r²SCAN+rVV10 predicts that La3SiBr3 (space group I4132, No. 214) has a shear modulus of 19.4 GPa, a Young's modulus of 49.1 GPa, a Poisson ratio of 0.27, a density of 5.05 g/cm³, a hydrostatic bulk modulus of 35.3 GPa and a universal anisotropy index of 3.0.
r²SCAN+U gives Cu2Co3MnO8 (space group P4332, No. 212) a calculated whole band gap of the insulating spin of 2.06 eV.
DFT (r2SCAN) predicts that KCu3F9 (space group Amm2, No. 38) has an energy of formation of -2.0 eV per atom.
DFT (r2SCAN) gives Sr2Ir3Sb4 (space group Fmmm) a plasma frequency of 2.54 eV, a rms Fermi velocity of 3.20 ×10⁵ m/s, a resistivity times mean free path of 26.5 ×10⁻¹⁶ Ω m², a lowest plasma frequency of 1.78 eV, a highest plasma frequency of 3.56 eV and a resistivity times mean free path along best axis of 14.3 ×10⁻¹⁶ Ω m².
DFT (r2SCAN) gives ordered Sc2PdIn0.5Ga0.5 (space group R-3m, No. 166) a permittivity at 633 nm (ε1) of 2.7 and a permittivity at 633 nm (ε2) of 9.0.
DFT (r2SCAN) gives Bi6VO12 (space group R-3, No. 148) a states at the Fermi level of 0.43 per eV per atom.
r²SCAN+rVV10 shifted to the HSE06 gap predicts that SrIn2SnCl6 (space group R3, No. 146) has a refractive index at 589 nm (across c) of 2.14 and a refractive index at 589 nm (along c) of 2.26.
DFT (r2SCAN) gives ordered Ba0.5Ca0.5Pd (space group R-3m, No. 166) a quadrupole coupling size (Ca) of 4.73 MHz, a highest NQR line (Ca) of 1.01 MHz, a field gradient Vzz (Pd) of -0.17 ×10²¹ V/m², a field gradient's asymmetry (Pd) of 0.00, a quadrupole coupling size (Pd) of 2.70 MHz and a highest NQR line (Pd) of 0.809 MHz.